With r²SCAN, we obtain for Ga$_2$CuAsSe$_2$ [I$\bar{4}$m2, No. 119] a phonon band center of 163 cm^-1, a Debye temperature from the mean lattice vibrational frequency of 313 K, a largest frequency gap in the phonon band structure of 8 cm^-1, a zero-point vibrational energy of 30.4 meV atom⁻¹ and a specific heat at constant volume at 298 K of 0.323 J/(g K).
With r²SCAN, we obtain for ZrCuSiAs-type ZnLaAsO (temperature: 300 K) a lattice heat conductivity of 6.1 W/(m·K), a lattice contribution to thermal conductivity in the isotopically pure limit of 6.2 W/(m·K), a lattice contribution to the thermal conductivity with 100 nm grains of 4.3 W/(m·K), a lattice heat diffusivity of 3.1 mm²/s, a volumetric heat capacity at constant volume of 1.99 MJ/(m³ K) and a heat-capacity-weighted relative anharmonic linewidth (% of phonon frequency) of 2.0.
Calculations on NiBiO$_3$ [R3, No. 146] (temperature: 300 K) with r²SCAN+U yield a κ$_L$ along a of 5.5 W/(m·K), a lattice thermal conductivity along the b axis of 5.5 W/(m·K) and a lattice thermal conductivity along the c axis of 4.9 W/(m·K).
Calculations on AuAgBaSe$_2$ [Cmme, No. 67] with HSE06+SOC yield a relaxation-time-normalized electrical conductivity of the undoped crystal parallel to the a axis at 600 K of 3.3e-05 ×10¹⁸ per Ω m s, a relaxation-time-normalized electrical conductivity of the undoped crystal parallel to the a axis at 900 K of 0.0036 ×10¹⁸ per Ω m s, an undoped conductivity σ along lattice vector b divided by scattering time τ at 600 K of 4.4e-05 ×10¹⁸ per Ω m s, an undoped conductivity σ along lattice vector b divided by scattering time τ at 900 K of 0.0048 ×10¹⁸ per Ω m s, an intrinsic electrical conductivity in the c direction divided by the relaxation time at 600 K of 1.5e-05 ×10¹⁸ per Ω m s and an intrinsic electrical conductivity in the c direction divided by the relaxation time at 900 K of 0.0017 ×10¹⁸ per Ω m s.